Computed values

formula; space group; system; method; remark; result
4H-SiC; P63mc; Cl on C's site next to a vacancy of C, in its lowest form at each charge; r2SCAN; not checked against measurements; "relaxation volume ΔV_rel of the +2 charge state, Fermi energy at the valence band edge 8.4 Å^3; ΔV_rel (q = +2, EF = EC) 9.2 Å^3; formation energy shift per percent of tensile biaxial (001) strain, q = +2, at EF = EV -265 meV/%; dE_f/dε for uniaxial stress ∥ [100] (ε > 0 in tension, q = +2, EF = E_VBM, min. over orientations) -223 meV/%; upper limit over orientations of the formation energy vs. tensile strain slope, uniaxial stress along [100], charge +2, Fermi energy at the valence band edge 16 meV/%"
monoclinic HfO2; -; B interstitial, lowest formation energy configuration for each q; DD-r2SCAN; not checked against measurements; "relaxation volume ΔV_rel of the +3 charge state, Fermi energy at the valence band edge 4.9 Å^3; ΔV_rel (q = +3, EF = EC) 8.6 Å^3; formation energy shift per percent of tensile biaxial (001) strain, q = +3, at EF = EV -5 meV/%; linear coefficient of E_f(ε) for uniaxial stress in the [100] direction, ε > 0 in tension, charge state +3, εF at the VBM 100 meV/%"
c-Si; -; Ir interstitial, lowest formation energy configuration for each q; DD-r2SCAN; the spin is unsure; "relaxation volume ΔV_rel of the +1 charge state, Fermi energy at the valence band edge 13.7 Å^3; ΔV_rel (q = +1, EF = EC) 10.9 Å^3; biaxial strain coefficient of the defect formation energy ((001) plane, tensile positive), lowest value over all orientations, charge state +1, Fermi energy at the valence-band edge -134 meV/%; biaxial strain coefficient of the defect formation energy ((001) plane, tensile positive), highest value over all orientations, charge state +1, Fermi energy at the valence-band edge -53 meV/%; dE_f/dε for uniaxial stress ∥ [110] (ε > 0 in tension, q = +1, EF = E_VBM, min. over orientations) -92 meV/%; upper limit over orientations of the formation energy vs. tensile strain slope, uniaxial stress along [110], charge +1, Fermi energy at the valence band edge 12 meV/%"